DFT results

With harmonic transition-state theory on r2SCAN+rVV10//rev-vdW-DF2, we obtain for the reaction MoO2Br2* → MoO2Br* + Br* on Si-terminated tetragonal MoSi2(112) precovered with 12.1 O per nm² (1.24 nm² cell) (remark: the same calculation in rev-vdW-DF2 missed its lab check on clean surfaces' barriers; the surface itself rearranges; the layer rearranges into a higher form than its reference, and a lower one may exist; it may split as it lands; the layer has a lower arrangement that the search missed; may include a further rebuilding of the surface) a log10 of the forward rate constant in s⁻¹ at 200 °C of -10.9, a log10 of the forward rate constant in s⁻¹ at 300 °C of -7.2 and a log10 of the forward rate constant in s⁻¹ at 400 °C of -4.6.
With PBEsol on rescaled r2SCAN geometries, we obtain for brittle cleavage along a (111) sheet of Te solutes occupying Al lattice sites in Al (Fm-3m, cubic) (Te coverage 3.63 atoms nm⁻² or 1 per 4 primitive 1×1 cells, no net cell charge, cleavage through a 2.30 Å interlayer gap) (remark: not checked against measurements; the guests' form in the crystal is probably only metastable) a relaxed work of separation W_sep (both surfaces combined) of 0.867 J m⁻².
Calculations on polar orthorhombic (Pca21) ZrO2 with Ga on 6.25% of the cation sites and Nb on 6.25% of the cation sites (stress-free, one quasi-random Zr28Ga2Nb2O64 cell, single domain, axis 1 the long one and 3 along the polarization as counted from fluorite) with DFT-PBEsol (remark: not checked against measurements) yield an elastic constant C44 of 74 GPa, an elastic constant C55 of 71 GPa and an elastic constant C66 of 105 GPa.
Calculations on Mo(N(CH3)2)4 adsorbed on Mo(110) precovered with 11.4 Si per nm² (1.75 nm² of surface per periodic cell) with RPBE//rev-vdW-DF2 (remark: the same calculation in rev-vdW-DF2 missed its lab check on clean surfaces; includes a transfer of charge that depends on the cell, and is probably overstated; an adsorbed state may be short-lived; it binds differently on the clean surface) yield a change in E_ads with respect to the pristine surface (positive = less strongly bound) of 0.21 eV.